Calculations on diffusion of the Si self-interstitial along the coincidence interface of Si-terminated CoSi2(111) with N-terminated wurtzite AlN(000-1) (matched at 9:13 surface cells, rotated by 13.9°, AlN strained by 0.7% and 0.7%) with PBEsol (remark: the same calculation in r2SCAN missed its lab check; an idealized interface; the defect's lowest form includes an antisite, and might come apart) yield a defect formation energy at the boundary minus that of the same defect in bulk CoSi2 of -1.63 eV. Calculations on the reaction Al(SiH3)2(g) → Al(SiH3)(g) + SiH3(g) with ωB97M-V//ωB97X-D3(BJ) (remark: not checked against measurements) yield a dissociation energy at 0 K of 1.54 eV.